Calculated properties

r2SCAN+rVV10 predicts that monolayer TiS3 on RuAl(110) (remark: the sheet didn't stay whole) has a work of separation without relaxation of 3.04 J/m², a sheet-to-surface distance of 2.06 Å, a WF of the contact of 4.84 eV and a VL shift on addition of the two-dimensional layer of 0.0505 eV.